Simulation summary

When Y2CS (R3m, no. 160) is calculated with r2SCAN shifted to the HSE06 gap, the computed absorption onset energy minus bandgap is 0.00 eV, the photon energy at which the direct absorption coefficient reaches 10 μm⁻¹ is 1.41 eV, the direct contribution to the absorption coefficient at 589 nm is 22 per μm and the ideal solar cell efficiency η (thickness L = 0.5 μm, direct absorption) is 32.0 %.
When Sn2PdAgF11 (C2/m, no. 12) is calculated with r2SCAN shifted to the HSE06 gap, the computed absorption onset energy minus bandgap is 0.10 eV, the photon energy at which the direct absorption coefficient reaches 10 μm⁻¹ is 4.37 eV, the direct contribution to the absorption coefficient at 589 nm is 0.00 per μm and the ideal solar cell efficiency η (thickness L = 0.5 μm, direct absorption) is 9.1 %.
We ran r2SCAN shifted to the HSE06 gap + spin-orbit coupling on CsBiP2S6 (P21) and found that its computed absorption onset energy minus bandgap is 0.05 eV, its photon energy at which the direct absorption coefficient reaches 10 μm⁻¹ is 2.77 eV, its direct contribution to the absorption coefficient at 589 nm is 0.00 per μm and its ideal solar cell efficiency η (thickness L = 0.5 μm, direct absorption) is 11.0 %.
We ran r2SCAN shifted to the HSE06 gap on FeAl3 (P42/mnm) and found that its computed absorption onset energy minus bandgap is 0.81 eV, its photon energy at which the direct absorption coefficient reaches 10 μm⁻¹ is 1.53 eV, its direct contribution to the absorption coefficient at 589 nm is 25 per μm and its ideal solar cell efficiency η (thickness L = 0.5 μm, direct absorption) is 10.3 %.
We ran r2SCAN+rVV10 shifted to the HSE06 gap on CuFr5O2Se (P4/mmm, no. 123) and found that its computed absorption onset energy minus bandgap is 1.49 eV, its photon energy at which the direct absorption coefficient reaches 10 μm⁻¹ is 3.49 eV, its direct contribution to the absorption coefficient at 589 nm is 0.044 per μm and its ideal solar cell efficiency η (thickness L = 0.5 μm, direct absorption) is 4.4 %.
We ran r2SCAN shifted to the HSE06 gap on Li2Dy2ZrS6 (C2/m) (remark: 4f levels left out) and found that its computed absorption onset energy minus bandgap is 0.67 eV, its photon energy at which the direct absorption coefficient reaches 10 μm⁻¹ is 3.43 eV, its direct contribution to the absorption coefficient at 589 nm is 0.00 per μm and its ideal solar cell efficiency η (thickness L = 0.5 μm, direct absorption) is 2.5 %.
We ran r2SCAN+rVV10 shifted to the HSE06 gap on Bi4Ba8H2O (I4/mmm, no. 139) and found that its computed absorption onset energy minus bandgap is 0.04 eV, its photon energy at which the direct absorption coefficient reaches 10 μm⁻¹ is 1.99 eV, its direct contribution to the absorption coefficient at 589 nm is 14 per μm and its ideal solar cell efficiency η (thickness L = 0.5 μm, direct absorption) is 29.8 %.
We ran r2SCAN shifted to the HSE06 gap + spin-orbit coupling on Sr2PoO4 (Pbam) and found that its computed absorption onset energy minus bandgap is 0.69 eV, its photon energy at which the direct absorption coefficient reaches 10 μm⁻¹ is 3.48 eV, its direct contribution to the absorption coefficient at 589 nm is 0.00 per μm and its ideal solar cell efficiency η (thickness L = 0.5 μm, direct absorption) is 8.1 %.